crystal	symmetry	system	theory	result
KNbS₂	#194	-	r²SCAN+rVV10	ρ 4.09 g/cc; energy relative to competing phases 5 meV per atom; cohesive energy per atom 4.88 eV per atom
TiNb₃	#63	-	r2SCAN	V/N 17.8 Å³/atom
Na₄AuTl	#69	-	r2SCAN	solar absorptance of a flat surface 30 %; localised surface plasmon Q factor (−ε1/ε2) for 633 nm light 1.05; reflectance at 633 nm 74 %; visible light transmittance of a film 10 nm thick 39 %
Pd₃HgTlPb	#187	-	r2SCAN	V/N 21.5 Å³/atom
Sr2(BH4)I3	Pm	wavelength: 1064	crystal optics for second-harmonic generation (r²SCAN's bands, shifted to HSE06's gap)	birefringence at a wavelength of 1064 nm 0.033; shortest phase-matching SHG output wavelength 573 nm
ZrBe₅	#191	-	r²SCAN+rVV10, from the optical spectrum	ωp,intra 3.59 eV
CaCu₂Ga₂	#139	-	PBEsol	formation enthalpy -0.29 eV per atom
CaMg₇Pd	#149	-	r2SCAN	width of the energy window where the principal components of Re ε differ in sign 0.00 eV; CIELAB chroma C*ab 3; perceptual lightness L* 91; a* value 0.00; color coordinate b* 3; smallest principal plasma frequency ħω_p 5.20 eV
LiB₃	#127	-	r2SCAN	ρ 1.78 g/cc; energy relative to competing phases -80 meV per atom; cohesive energy per atom 5.31 eV per atom; N(EF) 0.01 per eV per atom
GaSi₃P	#160	-	r2SCAN	calculated band gap Eg 0.84 eV
iridium ditelluride	#164	-	r2SCAN	formation enthalpy -0.31 eV per atom
Rb₂PdI₂Br₄	#139	-	HSE06	calculated band gap Eg 1.05 eV